{"formula": "the gas-phase reaction BCl2(dmae) → BCl2 + dmae", "case": "dmae: 2-dimethylaminoethoxo", "xc": "ωB97M(2)//PBE0-D3(BJ)", "remark": "not checked against measurements", "ΔH_diss(298 K) of the bond [kJ mol⁻¹]": 631.8}
{"formula": "a-InGaZnO4 obtained at a quenching rate of 3 K ps⁻¹", "case": "O atom (bonded to 2 Ga and 1 Zn; 2.33 Å from the defect) at an O vacancy holding one H (charge +1; as H on metal; the missing O was bonded to 2 Ga and 1 Zn; nearest metals Ga at 1.8 Å, Ga at 2.0 Å, Zn at 2.7 Å, Zn at 2.9 Å and Zn at 3.2 Å)", "xc": "r²SCAN", "remark": "such values missed their lab check; a learned potential made the glass; the sign means little, as η is near 1", "¹⁷O quadrupolar coupling constant C_Q [MHz]": 5.45, "η (EFG)": 0.96}
{"formula": "Ge(001)-2x1:Cl", "case": "reaction H(g) + Cl* → HCl(g) (abstraction by a radical) at a surface Ge atom, 2.56 nm² cell", "xc": "HSE06-D3(BJ)//r²SCAN+rVV10 with a CCSD(T) cluster correction", "remark": "not checked against measurements", "E_ads before reaction (negative = bound) [eV]": -0.02, "ΔE_rxn from the separated reactants to the separated products [eV]": -0.93, "reaction energy excluding product desorption (separated reactants to adsorbed products) [eV]": -1.17, "desorption energy of the gaseous product [eV]": 0.23}
{"formula": "bare W(110)", "case": "ordered monolayer of the amine C4H11N (R-NH2 → RNH2*, R = butyl), 3.54 molecules per nm², 1 per cell", "xc": "rev-vdW-DF2", "remark": "not checked against measurements", "monolayer formation energy per molecule from the uncoated substrate and the vapor (negative values favorable) [eV]": -1.47, "grafting energy per unit area from the vapour onto the ungrafted surface (negative = favourable) [eV/nm²]": -5.2, "WF of the uncoated surface [eV]": 5.06}
{"formula": "In-Ga-Zn oxide (amorphous, 2:3:1 metal atomic ratio)", "case": "O atom (bonded to 1 In, 1 Ga and 1 Zn; 3.83 Å from the defect) at an O vacancy holding one H (charge -1; as H on metal; the missing O was bonded to 2 In, 1 Ga and 1 Zn; nearest metals In at 1.5 Å, In at 1.8 Å, In at 2.6 Å, In at 2.8 Å and Ga at 3.4 Å)", "xc": "r²SCAN", "remark": "not checked against measurements; a learned potential made the glass; metals trap two of the electrons, and in HSE06 such forms are almost never as stable as charge +1; without the cell's charged background, about 0.2 eV higher per unit of positive charge; with the core hole its sign may differ", "initial-state contribution to the O 1s binding energy shift from the average over O atoms in the defect-free film [eV]": -0.03, "initial-state contribution to the O 1s binding energy shift, referenced to the same atom with no defect present [eV]": -0.20}
{"formula": "gas-phase reaction GeH3(SiH3) → GeH2 + SiH4", "xc": "ωB97M(2)//PBE0-D3(BJ)", "remark": "the same calculation in ωB97M-V missed its lab check; the saddle lies below the separated products", "ΔH‡ (298 K), one step [kJ mol⁻¹]": 156.6}
{"formula": "neutral K atom interacting with a neutral Co atom in vacuum", "case": "lowest electronic state found, classical scattering by the repulsive part of the potential, by centre-of-mass energy", "xc": "scalar-relativistic LDA", "remark": "not checked against measurements", "momentum-transfer cross section at 100 eV [Å²]": 2.93, "momentum-transfer cross section at 300 eV [Å²]": 1.78, "momentum-transfer cross section at 1000 eV [Å²]": 0.970, "momentum-transfer cross section at 3000 eV [Å²]": 0.468}
{"formula": "dissociative ionization of gas-phase ZrH2F2 by electron impact to give ZrHF2⁺ + H + 2e⁻", "xc": "ωB97M-V//ωB97X-D3(BJ)", "remark": "not checked against measurements", "reaction threshold energy from thermochemistry at 0 K [eV]": 10.84}